{"formula": "ErCsSiS4", "sg": "P2_12_12_1", "case": "(010)-oriented surface, outermost layer a half-occupied layer of S, subsurface S, from the bulk band edges", "xc": "r2SCAN+rVV10", "remark": "4f levels left out", "VBM depth below vacuum [eV]": 6.2}
{"formula": "RuYO4", "sg": "P2_1/c", "case": "(001)-oriented surface, outermost layer RuO, subsurface O, from the bulk band edges", "xc": "DFT-HSE06", "VBM depth below vacuum [eV]": 7.0}